half-Heusler ScPtSb [F-43m] was studied in PET-OMat-S (machine-learned potential), where its bulk modulus K equals 108 GPa.
Within r²SCAN, Si5GeP8 [Pm] is found to have a near-Fermi-level density of states (DOS, window half-width ≈ 0.4 eV) of 0.101 states/eV per atom.
Within rSCAN, NbW [Pm-3m] is found to have a near-Fermi-level density of states (DOS, window half-width ≈ 0.2 eV) of 0.597 states/eV per atom and a Fermi velocity averaged over the Fermi surface of 8.034 10⁵ m/s.
Within r²SCAN, Y3Ga2Al3N8 [Pm] is found to have a density of 4.713 g/cm³, a mean nearest-neighbour distance of 1.962 Å, a lattice constant a of 6.067 Å, a b of 3.360 Å, a lattice parameter c of 10.36 Å and a conventional unit cell angle β of 90.57 degrees.
AuBiSSe [R3m] (at 3 GPa) was studied in vdW-DF-cx, where its hole effective mass (harmonic mean over directions) equals 0.595 m0.
NbNiAl2 [I-4m2] (-1.5% biaxial strain in the (001) plane) was studied in PBE, where its lowest optical phonon frequency at Γ (imaginary shown as negative) equals 133.0 cm-1.
Within RPBE, a two-dimensional structure of VS2 (vanadium disulfide) is found to have a highest spin magnetic moment among all atomic sites of 0.860 Bohr magnetons.
AgIn [R-3m] was studied in r2SCAN+rVV10, where its near-Fermi-level density of states (DOS, window half-width ≈ 0.2 eV) equals 0.311 states/eV per atom and its Fermi velocity averaged over the Fermi surface equals 12.82 10⁵ m/s.
ZrNbN2 [P4/mmm] was studied in PBEsol, where its formation enthalpy equals -1.58 eV atom⁻¹.
Within AM05, TiPdGe2 [Pmn2_1] is found to have a near-Fermi-level density of states (DOS, window half-width ≈ 0.2 eV) of 0.353 states/eV per atom.
Within PBE+D3(BJ), CdCaH2F2 [Cmmm] is found to have an average volume per atom of 14.0 Å³/atom.
Ge2Si3C5 [P3m1] was studied in PW91 (remark: doubtful: it includes the strain energy of another functional's geometry), where its formation enthalpy equals 0.00 eV atom⁻¹.